- amorphous Ta2O5 with 4.7 OH per nm², reaction O-H* + MoF6 → O-MoF5* + HF, 1.27 nm² cell, gas at 10 Pa: transition-state theory on rev-vdW-DF2//r2SCAN+rVV10 (remark: this method missed its lab check on sticking probabilities; a lower path may exist; a proton moves first, over the path's highest saddle; includes a surface proton's move; one patch of a glass that a learned potential made; other bonds change too; the slab has a lower form) log10(r_net / s⁻¹) per site at 150 °C, competing reactions neglected 4.2, log10(r_net / s⁻¹) per site at 250 °C, competing reactions neglected 4.1, log10(r_net / s⁻¹) per site at 350 °C, competing reactions neglected 3.6, log10(r_net / s⁻¹) per site at 450 °C, competing reactions neglected 3.0
- the gas-phase reaction [GaCl2(OAc)]2 → 2 GaCl2(OAc): ωB97M-V//PBE0-D3(BJ) (remark: not checked against measurements) Δ_dissH(298 K) 110.5 kJ/mol, reaction Gibbs free energy at 298 K and 1 bar 45 kJ/mol, reaction Gibbs free energy at 500 K and 1 bar -1 kJ/mol, reaction Gibbs free energy at 700 K and 1 bar -47 kJ/mol
- Ni monomer on bare NiAl(110), unreacted with the surface: RPBE (remark: the same calculation in r2SCAN+rVV10 missed its lab check) single-atom adsorption strength relative to the gas-phase atom (higher = more strongly bound) 3.24 eV
- normal-density SiO₂ continuous random network generated by bond switching, one Ar atom: transition-state theory on r2SCAN on r2SCAN+rVV10 geometries (remark: the same calculation in r2SCAN+rVV10 missed its lab check on average over such films; the glass is a bond-switching model; uncertain by an order of magnitude or more; this model of silica is too open, and so too permeable) dilute-gas permeability at 25 °C (log10 of the value in mol/(m s Pa), median of 5 cells) -34.4, dilute-gas permeability at 200 °C (log10 of the value in mol/(m s Pa), median of 5 cells) -26.9, dilute-gas permeability at 400 °C (log10 of the value in mol/(m s Pa), median of 5 cells) -23.1, dilute-gas permeability at 900 °C (log10 of the value in mol/(m s Pa), median of 5 cells) -19.3
- GaSb, gallium-site zinc (Zn_Ga), charge -1, no free-carrier scattering, 1e20 defects/cm³: PBEsol (partly with r2SCAN force constants) + T-matrix and Boltzmann transport (remark: the same calculation in r2SCAN missed its lab check on dopants that give free carriers; the defect's scattering is probably a little low; the host's gap nearly or wholly closes in this functional) average phonon-defect scattering rate at 0.5 THz 0.011 ns⁻¹, average phonon-defect scattering rate at 1 THz 0.34 ns⁻¹, average phonon-defect scattering rate at 1.5 THz 5.1 ns⁻¹, average phonon-defect scattering rate at 2 THz 5.4 ns⁻¹, average phonon-defect scattering rate at 3 THz 0.51 ns⁻¹
- the reaction SiHF* → SiH* + F* on Mo(111): optB88-vdW//rev-vdW-DF2 (remark: the same calculation in rev-vdW-DF2 missed its lab check) activation energy from the adsorbed reactant 0.20 eV
- alpha-AlF3 (R-3c), Fe on Al's site: DD-RSH-CAM nearest-neighbor Fe-F distance (charge state +3) 1.71 Å, off-center distance of the Fe dopant, charge state +3 0.00 Å, nearest-neighbor Fe-F distance (charge state 0) 1.89 Å, off-center distance of the Fe dopant, charge state 0 0.00 Å, nearest-neighbor Fe-F distance (charge state -1) 1.97 Å, off-center distance of the Fe dopant, charge state -1 0.00 Å
- amorphous phase of Al₂O₃, one Kr atom, at one cell's bottleneck, in a ring of 6 Al and 6 O atoms, centred 1.17 Å from the nearest atom of the undisturbed glass, closest contact Kr to Al 2.39 Å: PBE0-D3(BJ) on r2SCAN+rVV10 geometries (remark: not checked against measurements; a learned potential made the glass; bonds of the glass change; a lower path may be missing) gas permeation barrier, taken as the maximum insertion energy along the easiest path through the glass with respect to the free gas 6.98 eV, energy barrier for diffusion along the easiest path through the glass (highest point minus lowest-energy site) 5.86 eV
- clean (101) face of TiO₂ in the anatase structure, N atom (in C2H6N; bonded to 2 C, and to Ti of the surface) of the adsorbed product of the step SiMe3(NMe2) → SiMe3* + NMe2*, coverage 0.86 per nm²: r2SCAN ΔSCF on r2SCAN+rVV10 geometries (remark: not checked against measurements; the product may have lower forms) N 1s BE shift referenced to N attached to 2 C and one Si in TMSDMA vapor -0.68 eV, N 1s BE shift (initial-state only, vs. N bound to 2 C and Si in TMSDMA gas) 1.53 eV, final-state contribution to the N 1s core-level shift relative to N bonded to 2 C and Si in gas-phase SiMe3(NMe2) -2.21 eV
- reaction Ir(Me-amd)* → Ir(CH3NC(CH3)NCH2)* + H* on Ir(111), Me-amd: N,N'-dimethylacetamidinate: harmonic transition-state theory on rev-vdW-DF2 (remark: this method missed its lab check on barriers) base-10 logarithm of the forward reaction rate constant in s⁻¹ at 200 °C 4.0, base-10 logarithm of the forward reaction rate constant in s⁻¹ at 300 °C 5.3, base-10 logarithm of the forward reaction rate constant in s⁻¹ at 400 °C 6.2, log10 of the backward rate constant in site⁻¹ s⁻¹ at 300 °C and unit coverages 3.9
- perovskite SrTiO3 with 1 Al for Ti and 1 Ta for Ti in 8 formula units, lowest arrangement found, stress-free, space group Pm, pseudocubic axes a ≤ b ≤ c: PBEsol on r2SCAN+rVV10 geometries (remark: not checked against measurements) mean Born effective charge Z*_aa of Sr 2.54 e, mean Sr BEC along b 2.54 e, Born effective charge along c averaged over all Sr ions 2.59 e, mean Born effective charge Z*_aa of Ti 6.69 e, mean Ti BEC along b 6.69 e, Born effective charge along c averaged over all Ti ions 7.23 e
- single antimony solute atom on a substitutional site 0.7 Å below the (10-10) surface of ruthenium, Sb relaxes off the site: RPBE on rescaled rev-vdW-DF2 geometries (remark: the same calculation in rev-vdW-DF2 missed its lab check on pure metals) substitution energy of Sb for Ru (Sb referenced to gas-phase SbH₃ minus 3/2 H₂, Ru to solid Ru) -2.45 eV, solute segregation energy (zero at the corresponding site 4.6 Å deep, negative where this site is more stable) -2.42 eV